First-principles data

| Compound | System | Method | Remark | Reaction energy ΔE for V_O (charge 0) + ½N$_2$ → filled site (charge -1) with E$_F$ at the conduction band minimum (negative if favourable) [eV] | Reaction energy ΔE for V_O (charge +2) + ½N$_2$ → filled site (charge -1) with E$_F$ at the conduction band minimum (negative if favourable) [eV] |
|---|---|---|---|---|---|
| one N atom replacing one O atom in a-InGaZnO$_4$ at a reduced density of 5.24 g/cm³ | at an O site originally bonded to Zn at 2.02 Å, Zn at 2.04 Å, In at 2.22 Å, In at 2.23 Å | r2SCAN | a learned potential made the glass; not checked against measurements, and a related check on crystals missed; one site in one model | -0.19 | 0.10 |